Within r2SCAN meta-GGA, tetragonal SrZn3Al (I4mm) is found to have a Drude plasma frequency of 5.99 eV, an rms band velocity at the Fermi level of 8.07 ×10⁵ m/s, a product of resistivity and mean free path of 11.5 ×10⁻¹⁶ Ω m², a minimum plasma frequency of 5.95 eV, a maximum plasma frequency of 6.07 eV and a ρ0λ along the best axis of 11.0 ×10⁻¹⁶ Ω m². Within r2SCAN meta-GGA, Ba2YO3F (P4/nmm) is found to have a ΔE_hull of 7 meV per atom, a cohesive energy per atom of 5.98 eV per atom and a density ρ of 5.49 g/cm^3.